Calculated properties

* intermetallic Ta$_2$Nb$_4$W (No. 2): r2SCAN hyperbolic bandwidth 0.00 eV, avg. Im ε$_{inter}$ for λ from 800 to 2500 nm 21
* LaCu3Zn2 (P6/mmm): r2SCAN hyperbolic bandwidth 0.00 eV, avg. Im ε$_{inter}$ for λ from 800 to 2500 nm 45
* yttrium copper gold germanide (Y$_2$Cu$_3$AuGe$_4$) (No. 115): r2SCAN hyperbolic bandwidth 0.00 eV, avg. Im ε$_{inter}$ for λ from 800 to 2500 nm 32
* intermetallic La$_2$Zn$_3$In$_3$ (No. 47): r2SCAN hyperbolic bandwidth 0.00 eV, avg. Im ε$_{inter}$ for λ from 800 to 2500 nm 54
* Sr4Zn3 (R-3m): r2SCAN hyperbolic bandwidth 0.00 eV, avg. Im ε$_{inter}$ for λ from 800 to 2500 nm 40
* intermetallic Sc$_3$Ag$_2$Zn$_7$ (No. 166): r2SCAN hyperbolic bandwidth 0.00 eV, avg. Im ε$_{inter}$ for λ from 800 to 2500 nm 35
* intermetallic YIrIn (No. 189): r2SCAN hyperbolic bandwidth 0.00 eV, avg. Im ε$_{inter}$ for λ from 800 to 2500 nm 44
* intermetallic ZnIn$_{14}$Sn (No. 123): r2SCAN hyperbolic bandwidth 0.00 eV, avg. Im ε$_{inter}$ for λ from 800 to 2500 nm 45
* strontium palladium gold antimonide (Sr$_2$Pd$_3$AuSb$_4$) (No. 115): r2SCAN hyperbolic bandwidth 0.00 eV, avg. Im ε$_{inter}$ for λ from 800 to 2500 nm 34
* intermetallic Ba$_2$CuZn$_7$ (No. 115): r2SCAN hyperbolic bandwidth 0.00 eV, avg. Im ε$_{inter}$ for λ from 800 to 2500 nm 39
* intermetallic La$_8$Ag$_2$Sn (No. 12): r2SCAN hyperbolic bandwidth 0.00 eV, avg. Im ε$_{inter}$ for λ from 800 to 2500 nm 52
* Ni6Ga2N (P4/mmm): r2SCAN hyperbolic bandwidth 0.00 eV, avg. Im ε$_{inter}$ for λ from 800 to 2500 nm 39
* intermetallic YZnAl$_4$ (No. 63): r2SCAN hyperbolic bandwidth 0.00 eV, avg. Im ε$_{inter}$ for λ from 800 to 2500 nm 68
* hafnium zirconium phosphide (HfZr$_5$P$_6$) (No. 12): r2SCAN hyperbolic bandwidth 0.00 eV, avg. Im ε$_{inter}$ for λ from 800 to 2500 nm 15
* intermetallic Mg$_2$In$_2$Bi (No. 127): r2SCAN+rVV10 hyperbolic bandwidth 0.00 eV, avg. Im ε$_{inter}$ for λ from 800 to 2500 nm 83
* intermetallic Sr$_2$NiIr$_3$Sn$_4$ (No. 115): r2SCAN hyperbolic bandwidth 0.00 eV, avg. Im ε$_{inter}$ for λ from 800 to 2500 nm 40
* Cr2FeCo9 (P4/mmm): r2SCAN hyperbolic bandwidth 0.00 eV, avg. Im ε$_{inter}$ for λ from 800 to 2500 nm 56
* Sn$_3$SbTe$_4$ (No. 139): r2SCAN+rVV10 hyperbolic bandwidth 0.00 eV, avg. Im ε$_{inter}$ for λ from 800 to 2500 nm 65
* Cu6MgS6 (R-3m): r2SCAN hyperbolic bandwidth 0.26 eV, avg. Im ε$_{inter}$ for λ from 800 to 2500 nm 5.1
* intermetallic CaLaPt (No. 123): r2SCAN hyperbolic bandwidth 0.00 eV, avg. Im ε$_{inter}$ for λ from 800 to 2500 nm 25
* intermetallic Sr$_2$IrCu$_3$Ga$_4$ (No. 115): r2SCAN hyperbolic bandwidth 0.00 eV, avg. Im ε$_{inter}$ for λ from 800 to 2500 nm 42
* intermetallic La$_2$YAu (No. 44): r2SCAN hyperbolic bandwidth 0.00 eV, avg. Im ε$_{inter}$ for λ from 800 to 2500 nm 43
* intermetallic SrZnIn$_2$ (No. 63): r2SCAN hyperbolic bandwidth 0.00 eV, avg. Im ε$_{inter}$ for λ from 800 to 2500 nm 29
* zirconium zinc antimonide (ZrZnSb$_2$) (No. 123): r2SCAN hyperbolic bandwidth 0.00 eV, avg. Im ε$_{inter}$ for λ from 800 to 2500 nm 39
* intermetallic FeNiGa (No. 156): r2SCAN hyperbolic bandwidth 0.00 eV, avg. Im ε$_{inter}$ for λ from 800 to 2500 nm 22
* Nb14RuIr (Cmmm): r2SCAN hyperbolic bandwidth 0.00 eV, avg. Im ε$_{inter}$ for λ from 800 to 2500 nm 52
* intermetallic Y$_2$RuPdGa$_4$ (No. 38): r2SCAN hyperbolic bandwidth 0.00 eV, avg. Im ε$_{inter}$ for λ from 800 to 2500 nm 33
* Zr6PtZn (I4/mmm): r2SCAN hyperbolic bandwidth 0.00 eV, avg. Im ε$_{inter}$ for λ from 800 to 2500 nm 55
* BaPtIn3 (P4/nmm): r2SCAN hyperbolic bandwidth 0.00 eV, avg. Im ε$_{inter}$ for λ from 800 to 2500 nm 32
* intermetallic La$_3$Cu$_9$In$_2$ (No. 71): r2SCAN hyperbolic bandwidth 0.00 eV, avg. Im ε$_{inter}$ for λ from 800 to 2500 nm 48
* Sr3RhTi2O9 (P-3m1): r2SCAN hyperbolic bandwidth 0.39 eV, avg. Im ε$_{inter}$ for λ from 800 to 2500 nm 0.16
* yttrium nickel silicide (YNi$_2$Si) (No. 62): r2SCAN hyperbolic bandwidth 0.00 eV, avg. Im ε$_{inter}$ for λ from 800 to 2500 nm 35